Calculated properties

r²SCAN+D3(BJ) run on Si5C4Ge (Cm), B substituting for Si (site 3 of 5), 1 in 15 finished: density of states within about 0.4 eV of the Fermi level = 0.054 states/eV per atom
r2SCAN run on ordered PtGe0.25Si0.75 (#6), Sb dopant on a Si site (site 3 of 3), 1 in 12 finished: density of states within about 0.4 eV of the Fermi level = 0.256 states/eV per atom
TPSS run on TaSiAs (#129), Mn dopant on a Ta site, 1 in 8 finished: density of states within about 0.4 eV of the Fermi level = 0.263 states/eV per atom, spin polarisation near the Fermi level = 2.29 %, net spin moment of the cell = 2.463 μB, largest spin moment on one atom = 2.613 μB
PBEsol run on ordered Sn0.25Ge0.75 (#115), neutral Ge interstitial, 32-atom cell finished: density of states within about 0.4 eV of the Fermi level = 0.259 states/eV per atom
PBEsol run on NbFeB (niobium iron boride) (#157), neutral vacancy on the B sublattice (6-fold site), 27-atom cell finished: density of states within about 0.4 eV of the Fermi level = 0.530 states/eV per atom, spin polarisation near the Fermi level = 6.76 %, largest spin moment on one atom = 0.315 μB
PBE+D3(BJ) run on Ta2PdS6 (tantalum palladium sulfide) (#12), P dopant on a S site (site 1 of 3), 1 in 18 finished: density of states within about 0.4 eV of the Fermi level = 0.224 states/eV per atom
LAK run on Mg-Ir-Al compound MgIrAl2 (#225) finished: density of states within about 0.4 eV of the Fermi level = 0.222 states/eV per atom
PBE+D3(BJ) run on Ag2AlGaO2Se2 (#6) finished: density of states within about 0.4 eV of the Fermi level = 0.234 states/eV per atom, energy of mixing from AgAlOSe and AgGaOSe in the R3m structure = 1.885 meV/atom